DFT results

r²SCAN predicts that Te_Si at the 90° Shockley partial in cubic Si (Fd-3m, #227) (Burgers vector 1/6⟨112⟩, line along ⟨110⟩, glide plane (111), core structure: glide set, with the double-period reconstruction, one defect per 15.4 Å of line) (remark: not checked against measurements) has a charge transition level ε(+1/0) at the dislocation core, relative to the bulk VBM of 0.42 eV, a charge transition level ε(+2/+1) in the bulk, relative to the VBM of 0.42 eV and a charge transition level ε(+1/0) in the bulk, relative to the VBM of 0.67 eV.

HSE06 on r2SCAN geometries gives Be_Ga substitutional defect at a 30° Shockley partial with Ga core in cubic GaAs (F-43m, #216) (Burgers vector 1/6⟨112⟩, line along ⟨110⟩, glide plane (111), core structure: glide set, with its core atoms paired along the line, one defect per 16.0 Å of line) (remark: not checked against measurements; includes the potential of a charged line, which depends on the cell) a charge transition level ε(+1/-1) at the dislocation core, relative to the bulk VBM of 0.83 eV.

r²SCAN gives the N monovacancy at a mixed-type threading dislocation (b = a + c) in hexagonal AlN (P6<sub>3</sub>mc, #186) (Burgers vector 1/3⟨11-23⟩, line along [0001], glide plane (1-100), lowest core structure found, one defect per 10.0 Å of line) (remark: not checked against measurements) a charge transition level ε(+2/+1) in the bulk, relative to the VBM of 0.39 eV, a charge transition level ε(+1/0) in the bulk, relative to the VBM of 3.60 eV, a charge transition level ε(0/-1) in the bulk, relative to the VBM of 4.27 eV and a charge transition level ε(-1/-2) in the bulk, relative to the VBM of 4.64 eV.

HSE06 on r2SCAN geometries predicts that C_i at the 90° C-core Shockley partial in the basal plane of hexagonal SiC (P6<sub>3</sub>mc, #186) (4H polytype, Burgers vector 1/3⟨1-100⟩, line along ⟨11-20⟩, glide plane (0001), core structure: glide set, with the double-period reconstruction, one defect per 12.3 Å of line) (remark: not checked against measurements) has a charge transition level ε(-1/-2) in the bulk, relative to the VBM of 2.69 eV.

r²SCAN gives Ge on Ga's site at the threading edge (a-type) dislocation in GaN (P63mc) (Burgers vector 1/3⟨11-20⟩, line along [0001], glide plane (1-100), core structure: 5/7 ring, one defect per 10.4 Å of line) (remark: not checked against measurements) a charge transition level ε(+1/-1) at the dislocation core, relative to the bulk VBM of 1.52 eV.